Simulation summary

Compound; Symmetry; System; Method; Remark; Reciprocal of the direction-averaged inverse hole effective mass [m_e]
Sr2TiHfO6; Amm2; -; r2SCAN; doubtful; 1.354
Cd₄Pb₂S₃Se₃; P3m1, No. 156; -; LDA; -; 1.051
HfGeO₄ (hafnium germanate); R3̄m, No. 166; on the lattice of HfZrO4; r2SCAN; -; 0.998
Li₈HfO₆; R3̄, No. 148; +1% uniaxial strain along [0001]; GLLB-SC; -; 1.844